Computed values

Cu₄MgP₂ (P4₂/mnm, #136) was studied in TASK, where its computed electronic band gap equals 0.00 eV.
Within MS-B86bl, HfB (Cmcm) (on the lattice of NbB) is found to have a computed electronic band gap of 0.00 eV. Measurements on unstrained HfB (cubic, Fm-3m) find a band gap of 0 eV (a metal, no gap).
Within LDA, PbGe (P6₃mc, #186) (on the lattice of SnGe) is found to have a computed electronic band gap of 0.00 eV.
Al₂InN₃ (Imm2, #44) (+3.6% biaxial strain in the (001) plane, other dimensions held) was studied in SCAN+rVV10, where its computed electronic band gap equals 1.90 eV.
ordered Ga₀.₂₅Al₀.₇₅As₀.₅P₀.₂₅Sb₀.₂₅ (Pm, #6) (-0.5% biaxial strain in the (001) plane) was studied in optB86b-vdW, where its computed electronic band gap equals 0.18 eV.
Within optB88-vdW, ordered In₀.₂₅Ga₀.₂₅Al₀.₅Sb₀.₂₅As₀.₇₅ (Cm, #8) is found to have a computed electronic band gap of 0.00 eV.
ZrNiAgAl (P-6m2) was studied in HSEsol, where its computed electronic band gap equals 0.00 eV.
Within r²SCAN+rVV10, A15 Nb3Si (Pm-3n) is found to have a computed electronic band gap of 0.00 eV. Experimentally, Nb3Si (Pm-3n) has a band gap of 0 eV (A15, a metal, no gap).
Within HSE06, TiMg₆O₈ (Fm-3m, #225) (+0.75% uniaxial strain along [001]) is found to have a computed electronic band gap of 5.54 eV.
Within r²SCAN0, CdHg2Te3 (Cmc21) is found to have a computed electronic band gap of 1.39 eV.
tetragonal SrC2 (I4/mmm) (+2.4% biaxial strain in the (110) plane, other dimensions held) was studied in vdW-DF-cx, where its computed electronic band gap equals 1.60 eV.
Within rVV10, Sn3O2I2 (C2/m) is found to have a computed electronic band gap of 0.93 eV.